Calculated properties

compound; system; method; remark; quadrupole coupling C_Q of ¹⁷O [MHz]; field-gradient asymmetry η
low-density amorphous InGaZnO4 (4.75 g/cm³); O atom (bonded to 1 In, 1 Ga and 1 Zn at 1.84 to 2.12 Å), defect-free, quenched sample 8; DFT (r2SCAN); "such values missed their lab check; a learned potential made the glass"; -4.15; 0.68